First-principles data

| compound | symmetry | functional | remark | RhAl–RhGa mixing energy (P213 endmembers as reference) [meV/atom] |
|---|---|---|---|---|
| ordered RhAl₀.₅Ga₀.₅ | P2₁, monoclinic | DFT-LDA | doubtful: it includes the strain energy of another functional's geometry | 0.209 |
| Rh8AlGa7 | R3 | r²SCAN | - | 0.206 |